Calculated properties

r2SCAN+SOC gives Zn$_{2}$ZrSc (Fm$\bar{3}$m) a density of states within about 0.2 eV of the Fermi level of 0.833 states/eV per atom and a mean Fermi velocity of 2.691 10⁵ m/s. r2SCAN predicts that a (10$\bar{1}$1)-oriented NiCo surface (R$\bar{3}$m) (8.5 Å slab) has a density of states within about 0.2 eV of the Fermi level of 0.954 states/eV per atom, a spin polarisation near the Fermi level of -70.83 % and a largest spin moment on one atom of 2.026 μB. HSE06 gives a (10$\bar{1}$0)-oriented Sn$_{2}$InPd$_{2}$Au surface (P$\bar{3}$m1) (4.0 Å slab) a density of states within about 0.2 eV of the Fermi level of 0.441 states/eV per atom. r2SCAN+rVV10 predicts that a (100)-oriented ZnNiRh$_{4}$ surface (C2/m) (13.0 Å slab) has a density of states within about 0.2 eV of the Fermi level of 1.472 states/eV per atom. HSE06 predicts that a (10$\bar{1}$0)-oriented InAu$_{2}$Y surface (P6$_{3}$/mmc) (12.2 Å slab) (remark: doubtful) has a density of states within about 0.2 eV of the Fermi level of 0.423 states/eV per atom. PBEsol gives FeB-type LaSi a density of states within about 0.2 eV of the Fermi level of 0.875 states/eV per atom. LDA predicts that the (001) surface of SrY2Ni4Ga2 (C2/m) (7.8 Å film) (remark: doubtful) has a density of states within about 0.2 eV of the Fermi level of 0.657 states/eV per atom. PBEsol predicts that a (10$\bar{1}$0)-oriented Ag$_{3}$Pd$_{2}$Mg$_{4}$ surface (P$\bar{3}$m1) (11.7 Å slab) has a density of states within about 0.2 eV of the Fermi level of 0.392 states/eV per atom. r2SCAN predicts that a (001)-oriented AlAg$_{2}$BaSe$_{4}$ surface (I222) (12.0 Å slab) has a density of states within about 0.2 eV of the Fermi level of 0.330 states/eV per atom. HSE06 gives a (100) film of Ti2Pd2In (about 11 Å thick (on the ordered crystal's own axes), with Pt for the outermost Pd) (remark: doubtful: the cells may be in different spin or electronic states, so their differences needn't come from the stated change) a density of states within about 0.2 eV of the Fermi level of 0.414 states/eV per atom. r2SCAN+D3(BJ)+SOC predicts that a (11$\bar{2}$0)-oriented Al$_{4}$RhYGe$_{2}$ surface (R$\bar{3}$m) (10.2 Å slab) (remark: doubtful) has a density of states within about 0.2 eV of the Fermi level of 0.308 states/eV per atom. PBEsol predicts that a (001)-oriented ZnHf$_{2}$C surface (Cmcm) (8.9 Å slab) has a density of states within about 0.2 eV of the Fermi level of 0.538 states/eV per atom.